Co8 Fe1 S5 Se3 (I4mm)
functional: DFT (PBEsol)
ΔH$_{f}$: -0.47 eV atom⁻¹

CaPt5 (P6/mmm)
functional: r2SCAN meta-GGA
ΔH$_{f}$: -0.59 eV atom⁻¹

AlInB6N4P4 (Pm)
functional: PET-MAD-S 1.6+D3(BJ) (machine-learned potential)
ΔH$_{f}$: -0.20 eV atom⁻¹

wurtzite copper(I) chloride
functional: MACE-MPA-0+D3(BJ) (machine-learned potential)
ΔH$_{f}$: -0.46 eV atom⁻¹
experimental value: CuCl (nantokite, F-43m): formation enthalpy -137.2 kJ/mol (298 K)

NaO (P-62m)
functional: DFT (PBE)
ΔH$_{f}$: -1.21 eV atom⁻¹
experimental value: formation enthalpy -510.9 kJ/mol for Na2O2 (298 K)

Bi6 S5 Se3 Te1, atomically thin sheet
functional: DFT (PBEsol)
ΔH$_{f}$: -0.35 eV atom⁻¹

Ag3 Fe1 (Pm-3m)
functional: MACE-MPA-0 (machine-learned potential)
remark: not the ground state
ΔH$_{f}$: 0.35 eV atom⁻¹

B1 silver chloride
functional: r2SCAN meta-GGA
remark: doubtful: it includes the strain energy of another functional's geometry
ΔH$_{f}$: -0.62 eV atom⁻¹
experimental value: formation enthalpy -30.36 kcal/mol (NaCl type, 298 K)

Pb1 Zn1 (Pm-3m)
functional: RPBE
remark: doubtful: it includes the strain energy of another functional's geometry
ΔH$_{f}$: 0.16 eV atom⁻¹

Al1 Ga1 In1 O6 Sc1 (Cm)
functional: DFT-LDA
remark: doubtful: it includes the strain energy of another functional's geometry
ΔH$_{f}$: -2.76 eV atom⁻¹

Al2 As4 Ga3 Sb1 (Imm2)
functional: r2SCAN meta-GGA
remark: doubtful: it includes the strain energy of another functional's geometry
ΔH$_{f}$: -0.44 eV atom⁻¹

S4 Se2 Sn3 (P3m1)
functional: MACE-MPA-0 (machine-learned potential)
remark: doubtful: it includes the strain energy of another functional's geometry
ΔH$_{f}$: -0.35 eV atom⁻¹

Rb1 S2 Y1 (R-3m)
functional: DFT (PBE)
ΔH$_{f}$: -1.90 eV atom⁻¹

S2 Se2 Sn1 Zr1 (P2/m), atomically thin sheet, 1-layer slab
functional: PBE+D3(BJ)
ΔH$_{f}$: -0.82 eV atom⁻¹

Sc$_{2}$Te$_{3}$ (scandium(III) telluride) (R-3m)
functional: MACE-MPA-0+D3(BJ) (machine-learned potential)
ΔH$_{f}$: -1.17 eV atom⁻¹

As3 Ga1 In4 Sb2 (Cm)
functional: DFT (PBE)
remark: doubtful: it includes the strain energy of another functional's geometry
ΔH$_{f}$: -0.18 eV atom⁻¹